Calculated properties

crystal; space group; functional; Debye temperature from elastic wave velocities [K]; expt.
intermetallic MgIrZn₂; P4/mmm; DFT (PBEsol); 323.1; -
cobalt tin silicide (CoSnSi); P2₁/m; DFT (PBEsol); 337.8; -
MnRh2Sn; I4/mmm; SevenNet-0 (machine-learned potential); 223.5; -
tin lead carbide (Sn₂PbC); I4̄2d; DFT-LDA; 263.1; -
InGa₃NAs₃; Pmm2; PET-OMat-S (machine-learned potential); 308.9; -
Ru6Zn2SiGe3; I4mm; MACE-MPA-0 (machine-learned potential); 410.0; -
InPS₂Se₂; P1; DFT (PBEsol); 192.5; -
Cu2GeSe3; P31m; PET-MAD-S 1.6 (machine-learned potential); 224.9; Cu2GeSe3 (Imm2): Debye temperature 168 K
gold iridium sulfide (AuIrS₂); R3̄m; DFT (PBEsol); 248.9; -
Hf4NbMoC6; C2/m; MACE-MPA-0 (machine-learned potential); 598.1; -
LaPdGaSn; R3m; DFT (PBEsol); 249.3; -
VKOBr₃Cl; P1; rVV10; 193.1; -